Calculated properties

formula & symmetry & method & remark & result \\
\hline
WCr$_{3}$ & Fm$\bar{3}$m & r²SCAN & - & W-5d N(E$_{F}$) per eV per W atom 0.13; Cr-3d N(E$_{F}$) per eV per Cr atom 0.14 \\
Ca$_{2}$CdOsO$_{6}$ & R3 & r²SCAN & - & average Bader volume of Ca 12.0 Å^3; average Bader volume of Cd 14.3 Å^3; average Bader volume of Os 10.2 Å^3; average Bader volume of O 13.6 Å^3 \\
Sc$_{6}$Fe$_{2}$Rh & Immm & r²SCAN & - & Sc-3d N(E$_{F}$) per eV per Sc atom 0.80; Fe-3d N(E$_{F}$) per eV per Fe atom 0.62; Rh-4d N(E$_{F}$) per eV per Rh atom 0.15 \\
LaCu2Al5 & Immm & r²SCAN & metallic, and in good metals electrons carry most of the heat & B/G ratio 1.43; longitudinal sound velocity 6.24 km s⁻¹; shear sound velocity 3.75 km s⁻¹; average sound velocity 4.15 km s⁻¹; Debye temp. 476 K; minimum lattice thermal conductivity 1.1 W/(m K) \\
SbAs$_{2}$Se$_{6}$ & C2/c & r2SCAN+rVV10 & - & volume per atom 25 Å3/atom \\
rutile VO2 & P42/mnm & r2SCAN+U & - & m$_{e}$* in the ab plane 1.0 m₀; electron m* (∥ c) 1.7 m₀ \\
Ba3HfTi2O9 & P-3m1 & r²SCAN & - & r2SCAN gap without SOC 2.59 eV \\
HfZrAuIn & P4mm & r²SCAN & - & EFG tensor eigenvalue V$_{zz}$ for Hf 12.1 ×10²¹ V/m²; asymmetry parameter of the electric field gradient at Hf 0.00; magnitude of C$_{Q}$(Hf) 983 MHz; maximum hafnium nuclear quadrupole resonance (NQR) frequency 211 MHz; EFG tensor eigenvalue V$_{zz}$ for Zr 3.17 ×10²¹ V/m²; asymmetry parameter of the electric field gradient at Zr 0.00 \\
Ba2AuZn3Ge4 & P-4m2 & r²SCAN & - & average Bader volume of Ba 25.4 Å^3; average Bader volume of Au 24.7 Å^3; average Bader volume of Zn 16.9 Å^3; average Bader volume of Ge 23.2 Å^3 \\
Rb2MnCrS4 & Fddd & r2SCAN+rVV10 shifted to the HSE06 gap & - & theoretical offset of the absorption onset above the band gap 0.44 eV; energy at which direct absorption first reaches 10 per micrometre 2.48 eV; α at 589 nm (direct transitions only) 0.42 per μm; ideal PCE at 0.5 μm absorber thickness (direct transitions only) 15.4 % \\
PdHf$_{3}$S$_{6}$ & R$\bar{3}$ & r²SCAN & - & Bader partial charge averaged over Pd sites 0.26 e; Bader partial charge averaged over Hf sites 2.17 e; Bader partial charge averaged over S sites -1.13 e \\
Ba$_{2}$NCl & R3m & r2SCAN + spin-orbit coupling & - & valence-band spin-splitting energy 20 meV; valence-band spin-splitting constant 0.10 eV Å; conduction-electron spin splitting 0.00 meV \\
Fe$_{2}$CuGe$_{2}$ & Pmma & r²SCAN & - & single-crystal elastic constant C44 64.8 GPa; single-crystal elastic constant C55 49.1 GPa; single-crystal elastic constant C66 66.2 GPa \\
D8m W$_{5}$Si$_{3}$ & - & r²SCAN & - & interband imaginary permittivity ε″ at 0.5 eV 77; interband imaginary permittivity ε″ at 0.75 eV 68; interband imaginary permittivity ε″ at 1 eV 62; interband imaginary permittivity ε″ at 1.25 eV 43; interband imaginary permittivity ε″ at 1.5 eV 34; interband imaginary permittivity ε″ at 2 eV 22 \\
SrCoAl$_{4}$ & Pmma & r²SCAN & - & unscreened free-carrier plasma energy ħω_p 3.62 eV; lowest of the three principal unscreened plasma energies 3.10 eV; lowest plasmon excitation energy 14.13 eV; fraction of incident sunlight absorbed by an opaque specimen 47 %; fraction of daylight transmitted by a 10-nm-thick film 20 %; width of the hyperbolic region 0.00 eV \\
C$_{3}$H$_{14}$FGe$_{2}$InN$_{2}$O$_{7}$ & P$\bar{1}$ & r2SCAN+rVV10 & - & Bader partial charge averaged over F sites -0.75 e \\